First-principles data

At the PBEsol + Landauer transport level, an interstitial O atom at the 48.9° asymmetric Σ51 grain boundary (1 $\bar{4}$ 0)/($\bar{1}$0 $\bar{2}$ 7) of bcc Mo (site ranked 36 of 121 from the most stable by a learned potential, 0.81 solute atoms per nm²) (remark: the same calculation in r2SCAN missed its lab check on pure metals' clean boundaries) shows a specific resistance added to the clean boundary's of 0.041 fΩ m², a specific resistance of 1.02 fΩ m², a mean electron reflection probability (incident from the (1 -4 0) grain) of 57.2 %, a mean electron reflection probability (incident from the (-10 -2 7) grain) of 55.1 % and a Landauer conductance per area of 0.5492 ×10¹⁵ S/m².